Simulation summary

| crystal | case | method | remark | result |
|---|---|---|---|---|
| tetragonal P4mm KNbO3(001) ferroelectric capacitor with Pt(001) electrodes under short-circuit boundary conditions | 16 cation planes thick, ending in NbO2 below and KO above, fcc Pt strained to fit the film, abrupt single-domain model, polarized toward the top interface, at the interface that the polarization points toward | r2SCAN+rVV10 | not checked against measurements | distance between the film's outermost cation plane and the first electrode plane 2.58 Å; buckling of the first electrode layer 0.43 Å; net charge of the nearer electrode half by Bader partitioning, normalised to interface area 0.21 e/nm²; average net Bader charge of the outermost O in the film -1.09 e; maximum protrusion of film oxygen beyond the film's outermost cations 0.15 Å |
| TiN(111) with a mixed O/OH termination (O:OH = 2:1) filling all sites of the next N layer | C atom (in a molecule with no bond to the surface; bonded to 3 H and O) of intact adsorbed MeOH, coverage 1.08 per nm² | RPBE ΔSCF on r2SCAN+rVV10 geometries | not checked against measurements; an idealized termination; the hole is probably overscreened in this small cell; a charge-transfer final state, so the main line may lie higher | core-level C 1s binding-energy shift (relative to C bonded to 3 H and O in gaseous MeOH, after adding the adsorbate-free surface's work function) -1.78 eV |
| hafnon (hafnium silicate) | vacancy–P defect pair (VHf–PSi), charge -1, atom: P with 4 O at 1.50 to 1.56 Å, part of the defect | r2SCAN | - | net Bader charge on P in the ground state 3.73 e |
| amorphous InGaZnO4 | O atom (bonded to 1 In, 2 Ga and 1 Zn; 3.59 Å from the defect) at interstitial H (charge -1; as H on metal; nearest metals Ga at 1.7 Å, Zn at 1.7 Å, Zn at 2.7 Å, Ga at 3.3 Å and Ga at 3.3 Å) | LAK on r2SCAN geometries | such values missed their lab check; a learned potential made the glass; usually not the lowest form at this charge; includes a lasting rearrangement of the glass | ¹⁷O quadrupolar coupling constant C_Q 2.60 MHz |